First-principles data

Mn5Si3-type Zr5Si3 in No. 193, calcium at the zirconium position (15-fold site), 1 of 20 replaced by r2SCAN meta-GGA -> near-Fermi-level density of states (DOS, window half-width ≈ 0.4 eV) 0.483 states/eV per atom
Zn2OSe in No. 122, (110) surface, 7.2 Å slab by DFT (PBEsol) -> calculated VBM–CBM gap 1.37 eV
NbRu3Ge2 in No. 123, neutral germanium-site vacancy, supercell of 24 atoms by HLE17 -> near-Fermi-level density of states (DOS, window half-width ≈ 0.4 eV) 0.662 states/eV per atom
orthorhombic CaMoO3, antimony at the calcium position, doped with 25% antimony by r2SCAN meta-GGA -> lattice parameter a 5.757 Å, unit-cell parameter b 7.721 Å, unit-cell parameter c 5.352 Å, average distance from the dopant site to its 8 nearest neighbors 2.573 Å, relative change in volume per atom 1.377 %